First-principles data

Formula	Space group	Case	Functional	Remark	Result
Bi2Sb4Te9	No. 12	2D sheet, 1 ML	PBE+D3(BJ)	-	hole mass (harmonic mean over directions) 0.718 m_e
YInAl2O6	No. 146	-	PBEsol	-	hole mass (harmonic mean over directions) 1.561 m_e
ScInGaN3	Cm	-	mBJ	-	hole mass (harmonic mean over directions) 0.764 m_e
InGaSe2	P-3m1	sheet, 2 layers	PBEsol+D3(BJ)	-	hole mass (harmonic mean over directions) 2.256 m_e
Bi2ScAlO6	I4/m	-	PBE	-	hole mass (harmonic mean over directions) 1.008 m_e
Al3Ga2P3As2	No. 8	-	r²SCAN	-	hole mass (harmonic mean over directions) 0.268 m_e
WMoSeTe3	No. 6	-	PBEsol	doubtful	hole mass (harmonic mean over directions) 1.224 m_e
CsRbTl2Cl6	No. 216	-	PBEsol	-	hole mass (harmonic mean over directions) 0.574 m_e; highest zone-centre vibration of the computed cell 224.0 cm⁻¹
CdSiCl6	R3	-	GLLB-SC	doubtful	hole mass (harmonic mean over directions) 3.229 m_e
Ge2Bi2Se5	No. 164	-	r²SCAN+rVV10	-	hole mass (harmonic mean over directions) 0.236 m_e
As2Se3	No. 12	2D sheet, 1 ML	PBE+D3(BJ)	-	hole mass (harmonic mean over directions) 0.397 m_e
WSeTe	P63mc	sheet, 2 layers	PBE	-	hole mass (harmonic mean over directions) 0.551 m_e